Crystal, Symmetry, Case, Theory, Remark, Result
MoO2I2 adsorbed on Mo(110) already carrying 23.2 B adatoms per square nanometre, -, 1.12 nm² cell, rev-vdW-DF2, -, net Bader charge of the adsorbate -0.54 e; Δφ on adsorption -0.56 eV; highest adsorbate normal-mode frequency (harmonic approximation) 990 cm^-1
"ZrO2:Sn (Pca2₁, Sn on 3.12% of cation sites)", -, "stress-free, one quasi-random Zr31SnO64 cell", r2SCAN+rVV10, -, volume per cation 33.89 Å³; ⟨δ_polar⟩ of the anions from fluorite sites 0.285 Å
gas-phase dissociative electron attachment e⁻ + AsCl2(NEtMe) → AsCl(NEtMe)⁻ + Cl, -, -, PBE0-D3(BJ)//ωB97X-D3(BJ), not checked against measurements, thermochemical threshold Eth(0 K) 2.00 eV
the gas-phase dissociation Ta(CF3)Cl4⁺ → Ta(CF3)Cl3⁺ (rearranged) + Cl, -, -, ωB97M-V//ωB97X-D3(BJ), not checked against measurements, dissociation energy at 0 K 1.28 eV
"OH-containing amorphous SiO2 (OH/Si molar ratio 1/6, cell composition Si36O75H6)", -, "reaction Si-OH + NH3 → Si-NH2 + H2O of one molecule with one Si-OH bond, at one 1.61 Å bond picked as typical, with the attacked Si bonded to 4 O, and the leaving O to 1 H and 1 Si at an angle of 123° to the bond", transition-state theory on r2SCAN+rVV10, not checked against measurements; the glass is a bond-switching model; no tunnelling or back reaction, "log10 prefactor (s⁻¹, incl. ZPE term, 25 °C) 13.6; decadic logarithm of the rate coefficient in s⁻¹ for a molecule in the site neighbouring the bond at 400 °C -0.6; log10 per-bond rate (s⁻¹, equilibrated with 1 bar of gas, 400 °C) -4.1; log10 prefactor (s⁻¹, incl. ZPE term, 400 °C) 12.6; decadic logarithm of the rate coefficient in s⁻¹ for a molecule in the site neighbouring the bond at 900 °C 4.7; log10 per-bond rate (s⁻¹, equilibrated with 1 bar of gas, 900 °C) -0.1"
bimolecular gas-phase exchange MoF5 + Si2H6 → MoHF4 + SiH3SiH2F, -, -, ωB97M-V//ωB97X-D3(BJ), not checked against measurements, "ΔrH(298 K) -31.7 kJ/mol; ΔG_rxn (100 °C, 1 bar) -36.9 kJ/mol; ΔG_rxn (200 °C, 1 bar) -38.4 kJ/mol; ΔG_rxn (300 °C, 1 bar) -40.0 kJ/mol; ΔG_rxn (400 °C, 1 bar) -41.6 kJ/mol"
Mn GB diffusion in fcc Cu (along the Σ3(111)[1-10] STGB), -, -, DFT-r2SCAN, this method missed its lab check, "sum of migration energy along [1-10] and any defect formation energy 1.85 eV; sum of migration energy along [11-2] and any defect formation energy 1.85 eV; activation energy in the easiest direction minus the bulk value -0.03 eV; segregation-corrected activation energy difference, Qgb + E_seg − Q_bulk (easiest direction) -0.02 eV"
adsorbed Al(CH3) on the (111) surface of platinum, -, 1.29 nm² cell, RPBE//rev-vdW-DF2, "not checked against measurements; the surface itself rearranges; a forced packing, past saturation", "E_f per adsorbate at 10.9 nm⁻² (average, referenced to Al(s), CH4(g) and H2(g)) -0.26 eV"
the aqueous cleavage of the Si-H bond of Si(GeH3)(OH)2-H (a cluster model of SiGe) by OH⁻, -, "3 further explicit waters, etchant at 1 mol/L, associative path", DLPNO-CCSD(T)/CBS//B3LYP-D4 plus ωB97M-V/SMD solvation, this method missed its lab check; the change with temperature is unreliable, common logarithm of the transition-state theory (TST) rate per bond per second in 1 molar etchant at 80 °C 4.7
a-SiO2 (4.1 OH/nm²), -, "reaction OH* + triazole → C2H2N3* + H2O (triazole = 1,2,4-triazole), 1.45 nm² cell", rev-vdW-DF2//r2SCAN+rVV10, r2SCAN+rVV10 missed its lab check on barriers; one patch of a glass that a learned potential made; the slab has a lower form, transition-state energy relative to the adsorbed state 1.32 eV; transition-state energy relative to the separated reactants 0.15 eV
zinc indium gallium oxide (ZnInGaO4), No. 160, "H at the O position, ordered model, (1 Ga + 3 Zn)-coordinated O site, charge +1, no free-carrier scattering, 1e20 defects/cm³, averaged over directions", PBEsol (partly with r2SCAN force constants) + T-matrix and Boltzmann transport, "the same calculation in r2SCAN missed its lab check on dopants that give free carriers; the defect's scattering is probably a little low; the real, disordered material conducts heat much less well", "kL (T = 300 K, boundary scattering length 20 nm) 4.72 W/m·K; kL (T = 300 K, boundary scattering length 100 nm) 7.84 W/m·K; kL (T = 300 K, boundary scattering length 1000 nm) 13.3 W/m·K"
free-standing BiOCl monolayer with Bi at the O site, -, -, rev-vdW-DF2, a further charge may be stable, preferred charge state when the Fermi level lies at the middle of the band gap 1 e